| crystal | case | theory | remark | closest nonbonded contact between adsorbate Mo and surface H [angstrom] | maximum adsorption-induced Mo–C bond length change [angstrom] |
|---|---|---|---|---|---|
| Mo(C6H6)2 adsorbed on amorphous Al2O3 with 7.2 OH per nm² | coverage 0.90 per nm², intact | r2SCAN+rVV10 | one small patch, and a learned potential made the glass; the surface is metastable, as it has a lower form | 3.08 | 0.021 |